r²SCAN on r²SCAN+rVV10 geometries gives intact adsorbed Al(OiPr)3 on (101) surface of α-cristobalite SiO$_{2}$ with a single-silanol density of 4.9 nm⁻² (θ = 0.61 nm⁻²) a change in the vacuum energy level from the adsorbate-free to the adsorbate-covered surface of -0.18 eV.